First-principles data

Formula & Symmetry & Method & Electron mean free path λ at 300 K (r2SCAN) [nm] \\
\hline
La4CO3 & Cmmm, orthorhombic & phonons alone in r²SCAN, at 300 K & 6.1 \\
YHf4N4 & I4/m & phonons alone in r²SCAN, at 300 K & 6.9 \\
YNiC & P4_2/mmc, tetragonal & phonons alone in r²SCAN, at 300 K & 20.2 \\
Y3BiSe2 & P-3m1, trigonal & phonons alone in r²SCAN, at 300 K & 4.2 \\
ThZrSb & I4/mmm, tetragonal & phonons alone in r²SCAN, at 300 K & 5.6 \\
Sc2RuIr & Fm-3m, cubic & phonons alone in r²SCAN, at 300 K & 27.2 \\
Ca2Zn5Ge & P21/m & phonons alone in r²SCAN, at 300 K & 7.5 \\
NbPd2Te3 & P2_1/m, monoclinic & phonons alone in r²SCAN, at 300 K & 3.3 \\
AlB2 & P6/mmm & phonons alone in r²SCAN, at 300 K & 27.3 \\
Ba12PtAu6 & R-3, rhombohedral & phonons alone in r²SCAN, at 300 K & 3.1 \\
Nd3CuGa3 & C2/m, monoclinic & phonons alone in r²SCAN, at 300 K & 2.6 \\
PdPtSi2 & P2_1/m, monoclinic & phonons alone in r²SCAN, at 300 K & 9.0 \\